Crystal & Space group & System & Theory & Ionisation energy [eV] \\
\hline
SrPtTeO6 & No. 149 & (11-20) facet, slab thickness = 5.2 Å & DFT (PBEsol) & 6.23 \\
beta-PbO2 & P42/mnm & (110) surface, 7.1 Å film & DFT (PBEsol) & 7.64 \\
alpha-TeVO4 & No. 14 & (001) facet, slab thickness = 12.1 Å & DFT (PBEsol) & 4.56 \\
Ca2MnN3 & P-1 & (001) surface, 5.8 Å film & DFT (PBEsol) & 2.90 \\
Y2CN2O2 & No. 164 & (11-20) facet, slab thickness = 9.2 Å & DFT (PBEsol) & 4.64 \\
AgInHfS3 & No. 63 & (110) facet, slab thickness = 7.0 Å & BLYP & 4.84 \\
K2PbSn2Se4 & C2/m & (010) surface, 8.3 Å film & MS1 & 4.00 \\
HgIn4P4S & No. 160 & (11-20) facet, slab thickness = 8.3 Å & DFT (LDA) & 5.58 \\
In2SnTeO8 & No. 65 & (010) facet, slab thickness = 7.0 Å & DFT (r2SCAN) & 7.89 \\
Pb2HgS3 & No. 12 & (001) facet, slab thickness = 12.0 Å & HISS+SOC & 5.18 \\
CdHg2SeO6 & No. 2 & (100) facet, slab thickness = 11.9 Å & r²SCAN+rVV10 & 7.16 \\
Na2CdSiSe4 & No. 121 & (100) facet, slab thickness = 11.2 Å & DFT (r2SCAN) & 6.14 \\
Hg2Zn3S4Se & No. 8 & (010) facet, slab thickness = 7.9 Å & DFT (r2SCAN) & 6.08 \\
HfTi2Se6 & No. 162 & two-dimensional crystal, 1 monolayer & HSE06+D3(BJ) & 5.61 \\
Ga2Al2PSb3 & No. 8 & (010) facet, slab thickness = 6.3 Å & DFT (r2SCAN) & 5.14 \\
CaMgSbI & - & two-dimensional crystal & DFT (PBEsol) & 5.21 \\
BeCdSe2 & No. 33 & (100) facet, slab thickness = 16.8 Å & DFT (LDA) & 6.04 \\
MgZn2O3 & C2221 & (110) surface, 12.9 Å film & DFT (r2SCAN) & 6.32 \\
BaI4 & No. 2 & (100) facet, slab thickness = 11.5 Å & hybrid DFT (HSE06) & 6.56 \\
YScCu2O4 & No. 164 & (11-20) facet, slab thickness = 5.0 Å & DFT (LDA) & 4.31 \\
Ca2SnTe3 & No. 71 & (010) facet, slab thickness = 9.5 Å & hybrid DFT (HSE06) & 4.79 \\
Cd2HgS2Te & No. 119 & (100) facet, slab thickness = 4.3 Å & hybrid DFT (HSE06) & 5.79 \\
AgHg2BSe4 & No. 82 & (100) facet, slab thickness = 8.6 Å & DFT (LDA) & 5.04 \\
CdZn2Te3 & Cmc21 & (100) surface, 13.1 Å film & HSEsol & 5.90 \\